We ran PET-OMAD-S+D3(BJ) (machine-learned potential) on CdCaBr4 [P2/m, No. 10] (-3% uniaxial strain along [001]) and found that its energy relative to the unstrained structure is 2.659 meV per atom and its uniaxial stress (tension positive) is -0.999 GPa.
When Ag2Cu3Al3 [C2/m] is calculated with r2SCAN, the mean atomic volume is 14.2 Å3/atom.
When Fe2Co [Cmmm, No. 65] is calculated with LDA, the electronic density of states near the Fermi level (within about 0.2 eV) is 0.832 states/eV per atom, the spin polarization near the Fermi level is -14.58 % and the largest single-site spin moment (m_max) is 2.494 μ_B.
When YReRu2Si2 [Cmmm] (-2% uniaxial strain along [100]) is calculated with PBE (remark: doubtful), the electronic density of states near the Fermi level (within about 0.2 eV) is 0.856 states/eV per atom.
We ran SevenNet-l3i5 (machine-learned potential) on cassiterite (SnO2) (-1.2% biaxial strain in the (110) plane) and found that its minimum optical phonon frequency ω_min at the Γ point (imaginary modes negative) is 96.74 1/cm.
When ordered HfS0.5Se1.5 [P3m1, No. 156] is calculated with PBE+D3(BJ), the mean atomic volume is 23.5 Å3/atom.
When NiCo2Fe3 [P2/m, No. 10] (+2% biaxial strain in the (100) plane) is calculated with LDA, the electronic density of states near the Fermi level (within about 0.4 eV) is 0.980 states/eV per atom, the spin polarization near the Fermi level is -64.18 % and the largest single-site spin moment (m_max) is 2.744 μ_B.
We ran PET-OMat-S (machine-learned potential) on Ta3N5 [Cmcm, No. 63] (-0.8% biaxial strain in the (001) plane) and found that its energy relative to the unstrained structure is 2.472 meV per atom and its average in-plane stress (σxx + σyy)/2 (tensile > 0) is -3.781 GPa.
When Ga2AlN3 [P3m1] (-3% uniaxial strain along [11-20]) is calculated with PBEsol, the CBM effective mass is 0.23 m0.
We ran PBE on a freestanding sheet of PtS2 (on the lattice of PtSe2) and found that its calculated electronic band gap is 1.37 eV.
When WO2Br2 [Pmma, No. 51] (+0.5% uniaxial strain along [100]) is calculated with rev-vdW-DF2, the mean atomic volume is 25.1 Å3/atom.
We ran r2SCAN on a freestanding sheet of ordered MoS1.5Se0.5 and found that its CBM effective mass is 0.45 m0.